Simulation summary

Ba1 F1 Ge1 Sc1 in P4/nmm, no. 129, +2% biaxial strain in the (110) plane by r2SCAN+D3(BJ) (remark: doubtful) → static relative permittivity 18.8
Au1 K1 Se2 in P4/mbm, no. 127, -1% biaxial strain in the (100) plane by r2SCAN → static relative permittivity 9.8
NaMgBN2 in I-4m2 by r2SCAN → static relative permittivity 5.7
Cd1 S1 in R3m, no. 160 by PBEsol (remark: doubtful) → static relative permittivity 9.8; vs experiment: Cd1 S1 (P63mc): static permittivity = 9.53 (single crystal, SAW substrate)
HfGeO4 in I41/a, +2.4% biaxial strain in the (001) plane, other dimensions held by PBEsol → static relative permittivity 18.8
La2 O4 Se1 Te1 Y2 in Amm2, no. 38 by PBEsol → static relative permittivity 26.6
Ag1 Ga1 Se2 in P42/m, no. 84 by r2SCAN → static relative permittivity 6.0; vs experiment: Ag1 Ga1 Se2 (I-42d): static permittivity = 9.05 (in the basal plane, 300 K, infrared)
Ag1 Cs2 O2 Rb3 Te1 in Pmm2, no. 25 by PBEsol (remark: doubtful) → static relative permittivity 9.1
As1 La1 O4 in I41/a, no. 88, at 1.5 GPa by PBEsol → static relative permittivity 15.2
Cs2 H2 Pt1 in I4/mmm, no. 139 by r2SCAN → static relative permittivity 9.4
Ge1 Mg1 O8 P2 in C2/m, no. 12, -1% uniaxial strain along [001] by r2SCAN → static relative permittivity 8.2
In2 S1 Si1 in I-42d, no. 122 by r2SCAN (remark: doubtful) → static relative permittivity 14.8